When AgCaSb (P6_3mc) is calculated with r2SCAN+rVV10, the average second-order on-site IFC of Ca atoms is 65 N/m, the average second-order on-site IFC of Ag atoms is 58 N/m and the average second-order on-site IFC of Sb atoms is 104 N/m.

We ran r2SCAN meta-GGA on Y2CaO4 (Cmcm) and found that its average second-order on-site IFC of Ca atoms is 114 N/m, its average second-order on-site IFC of Y atoms is 251 N/m and its average second-order on-site IFC of O atoms is 145 N/m.

We ran r2SCAN meta-GGA on VCaLiO4 (Cmcm) and found that its average second-order on-site IFC of Li atoms is 49 N/m, its average second-order on-site IFC of Ca atoms is 143 N/m, its average second-order on-site IFC of V atoms is 815 N/m and its average second-order on-site IFC of O atoms is 235 N/m.

When Ti4NiS8 (C2/m) is calculated with r2SCAN meta-GGA, the average second-order on-site IFC of Ni atoms is 68 N/m, the average second-order on-site IFC of Ti atoms is 136 N/m and the average second-order on-site IFC of S atoms is 144 N/m.

We ran r2SCAN meta-GGA on PdPr2BaO5 (P4/mbm) and found that its average second-order on-site IFC of Ba atoms is 69 N/m, its average second-order on-site IFC of Pr atoms is 217 N/m, its average second-order on-site IFC of Pd atoms is 383 N/m and its average second-order on-site IFC of O atoms is 153 N/m.

We ran r2SCAN+U on RhFeZnO4 (Imma) and found that its average second-order on-site IFC of Zn atoms is 157 N/m, its average second-order on-site IFC of Fe atoms is 226 N/m, its average second-order on-site IFC of Rh atoms is 506 N/m and its average second-order on-site IFC of O atoms is 224 N/m.

We ran r2SCAN+rVV10 on ordered W0.5Mo0.5Se2 (P-3m1) and found that its average second-order on-site IFC of W atoms is 374 N/m, its average second-order on-site IFC of Mo atoms is 356 N/m and its average second-order on-site IFC of Se atoms is 197 N/m.

When SrRuO3 (SRO) (C2/m) is calculated with r2SCAN meta-GGA, the average second-order on-site IFC of Sr atoms is 123 N/m, the average second-order on-site IFC of Ru atoms is 566 N/m and the average second-order on-site IFC of O atoms is 208 N/m.

We ran r2SCAN meta-GGA on Ca3(BH4)3(BO3) (calcium borohydride borate) (Cmc2_1) and found that its average second-order on-site IFC of Ca atoms is 101 N/m, its average second-order on-site IFC of H atoms is 144 N/m, its average second-order on-site IFC of B atoms is 540 N/m and its average second-order on-site IFC of O atoms is 308 N/m.

When α-PbO2-type titania is calculated with r2SCAN meta-GGA, the average second-order on-site IFC of Ti atoms is 315 N/m and the average second-order on-site IFC of O atoms is 210 N/m.

We ran r2SCAN meta-GGA on RuNa3H7 (P4_2/mnm) and found that its average second-order on-site IFC of Na atoms is 39 N/m, its average second-order on-site IFC of Ru atoms is 647 N/m and its average second-order on-site IFC of H atoms is 87 N/m.

When Cd2Na4Si3O10 (C2/c) is calculated with r2SCAN meta-GGA, the average second-order on-site IFC of Na atoms is 64 N/m, the average second-order on-site IFC of Cd atoms is 149 N/m, the average second-order on-site IFC of Si atoms is 728 N/m and the average second-order on-site IFC of O atoms is 290 N/m.

We ran r2SCAN+rVV10 on V2BaO2F8 (P-1) and found that its average second-order on-site IFC of Ba atoms is 83 N/m, its average second-order on-site IFC of V atoms is 754 N/m, its average second-order on-site IFC of O atoms is 327 N/m and its average second-order on-site IFC of F atoms is 149 N/m.

We ran r2SCAN meta-GGA on Cu2LaF6 (C2/m) and found that its average second-order on-site IFC of La atoms is 193 N/m, its average second-order on-site IFC of Cu atoms is 128 N/m and its average second-order on-site IFC of F atoms is 76 N/m.

When HgIn4As4Se (R3m) is calculated with r2SCAN+rVV10, the average second-order on-site IFC of Hg atoms is 68 N/m, the average second-order on-site IFC of In atoms is 133 N/m, the average second-order on-site IFC of As atoms is 151 N/m and the average second-order on-site IFC of Se atoms is 104 N/m.

When InAuO2 (R-3m) is calculated with r2SCAN meta-GGA, the average second-order on-site IFC of Au atoms is 169 N/m, the average second-order on-site IFC of In atoms is 257 N/m and the average second-order on-site IFC of O atoms is 203 N/m.

We ran r2SCAN+rVV10 on CrAsSe4 (C2/m) and found that its average second-order on-site IFC of Cr atoms is 148 N/m, its average second-order on-site IFC of As atoms is 109 N/m and its average second-order on-site IFC of Se atoms is 102 N/m.

When beta-germanium(IV) nitride is calculated with r2SCAN meta-GGA, the average second-order on-site IFC of Ge atoms is 478 N/m and the average second-order on-site IFC of N atoms is 374 N/m.

We ran r2SCAN meta-GGA on HfBaGe2O7 (C2) and found that its average second-order on-site IFC of Ba atoms is 148 N/m, its average second-order on-site IFC of Hf atoms is 363 N/m, its average second-order on-site IFC of Ge atoms is 566 N/m and its average second-order on-site IFC of O atoms is 247 N/m.

We ran r2SCAN meta-GGA on Ir2YSi2 (I4/mmm) and found that its average second-order on-site IFC of Y atoms is 104 N/m, its average second-order on-site IFC of Ir atoms is 278 N/m and its average second-order on-site IFC of Si atoms is 220 N/m.

We ran r2SCAN+U on Cr3Mn3O8 (C2/m) and found that its average second-order on-site IFC of Mn atoms is 218 N/m, its average second-order on-site IFC of Cr atoms is 356 N/m and its average second-order on-site IFC of O atoms is 218 N/m.

When CsIO3 (cesium iodate) (Pmn2_1) is calculated with r2SCAN meta-GGA, the average second-order on-site IFC of Cs atoms is 34 N/m, the average second-order on-site IFC of I atoms is 643 N/m and the average second-order on-site IFC of O atoms is 201 N/m.

We ran r2SCAN meta-GGA on Ba2CuP2O8 (C2/m) and found that its average second-order on-site IFC of Ba atoms is 105 N/m, its average second-order on-site IFC of Cu atoms is 227 N/m, its average second-order on-site IFC of P atoms is 991 N/m and its average second-order on-site IFC of O atoms is 319 N/m.

When SrZnO2 (strontium zinc oxide) (R-3m) is calculated with r2SCAN meta-GGA, the average second-order on-site IFC of Sr atoms is 123 N/m, the average second-order on-site IFC of Zn atoms is 294 N/m and the average second-order on-site IFC of O atoms is 192 N/m.

When SmTlS2 (R-3m) is calculated with r2SCAN+rVV10, the average second-order on-site IFC of Tl atoms is 26 N/m, the average second-order on-site IFC of Sm atoms is 130 N/m and the average second-order on-site IFC of S atoms is 86 N/m.

We ran r2SCAN+rVV10 on AgGaTe2 (silver gallium telluride) (P-4m2) and found that its average second-order on-site IFC of Ag atoms is 59 N/m, its average second-order on-site IFC of Ga atoms is 115 N/m and its average second-order on-site IFC of Te atoms is 116 N/m.

When Na2CoH2P2O6 (P2_12_12_1) is calculated with r2SCAN+U, the average second-order on-site IFC of Na atoms is 48 N/m, the average second-order on-site IFC of Co atoms is 170 N/m, the average second-order on-site IFC of H atoms is 156 N/m, the average second-order on-site IFC of P atoms is 983 N/m and the average second-order on-site IFC of O atoms is 331 N/m.

When SnPtS (Pca2_1) is calculated with r2SCAN meta-GGA, the average second-order on-site IFC of Pt atoms is 217 N/m, the average second-order on-site IFC of Sn atoms is 192 N/m and the average second-order on-site IFC of S atoms is 154 N/m.

When Al2Ga2GeO8 (C2/m) is calculated with r2SCAN meta-GGA, the average second-order on-site IFC of Ga atoms is 402 N/m, the average second-order on-site IFC of Al atoms is 309 N/m, the average second-order on-site IFC of Ge atoms is 438 N/m and the average second-order on-site IFC of O atoms is 293 N/m.

We ran r2SCAN meta-GGA on GaCuRbF6 (C2) and found that its average second-order on-site IFC of Rb atoms is 38 N/m, its average second-order on-site IFC of Cu atoms is 231 N/m, its average second-order on-site IFC of Ga atoms is 367 N/m and its average second-order on-site IFC of F atoms is 125 N/m.

We ran r2SCAN meta-GGA on CsNpP2O8 (P-3) and found that its average second-order on-site IFC of Cs atoms is 22 N/m, its average second-order on-site IFC of Np atoms is 500 N/m, its average second-order on-site IFC of P atoms is 934 N/m and its average second-order on-site IFC of O atoms is 306 N/m.

We ran r2SCAN meta-GGA on Ba7NbB6O18 (R-3) and found that its average second-order on-site IFC of Ba atoms is 102 N/m, its average second-order on-site IFC of Nb atoms is 394 N/m, its average second-order on-site IFC of B atoms is 589 N/m and its average second-order on-site IFC of O atoms is 277 N/m.